Q: What does r2SCAN+SOC give for intermetallic Mg3CdZr4Zn4 [I4mm]?
A: The enthalpy of formation is -0.15 eV atom⁻¹.

Q: What does optB88-vdW give for intermetallic CrMn2Ni [P4/mmm] (remark: doubtful)?
A: The D(E) averaged from about 0.2 eV below to about 0.2 eV above E_F is 0.962 states/eV per atom, the average band velocity magnitude at E_F is 2.234 10⁵ m/s, the spin polarization P close to the Fermi level is -18.33 % and the largest local magnetic moment (spin contribution) is 3.100 Bohr magnetons.